Computed values

Calculations on Ni2Pt2Ag5 (#71) with SevenNet-l3i5 (machine-learned potential) yield a transverse speed of sound in a polycrystal of 1.591 km/s and an elastic Debye temperature of 212.2 K.
With HISS, we obtain for Rb3K2CuAsP (#160) a transverse speed of sound in a polycrystal of 1.660 km/s and an elastic Debye temperature of 173.8 K.
Calculations on MgScGaSe4 (#16) with DFT-LDA yield a transverse speed of sound in a polycrystal of 1.561 km/s and an elastic Debye temperature of 177.4 K.
Calculations on Ag2Cu4AsPS8 (#6) with PET-OMat-S (machine-learned potential) yield a transverse speed of sound in a polycrystal of 2.163 km/s and an elastic Debye temperature of 269.8 K.
With MACE-MPA-0 (machine-learned potential), we obtain for Cd2Mg3ZnO6 (Cm) a transverse speed of sound in a polycrystal of 2.598 km/s and an elastic Debye temperature of 365.1 K.
With PET-OMat-S (machine-learned potential), we obtain for MnPt4Fe2Co3 (P2/m) a transverse speed of sound in a polycrystal of 2.299 km/s and an elastic Debye temperature of 320.6 K.
With DFT (PBEsol), we obtain for Ba4Sr8Mg3In (#107) a transverse speed of sound in a polycrystal of 1.662 km/s and an elastic Debye temperature of 154.1 K.
Calculations on Fe3NiGa12 (#38) with MACE-MPA-0 (machine-learned potential) yield a transverse speed of sound in a polycrystal of 2.709 km/s and an elastic Debye temperature of 356.5 K.